Simulation summary

According to r2SCAN+rVV10, Bi₂CsO₆V in Cc, #9 has a net moment of 0.00 μB/atom.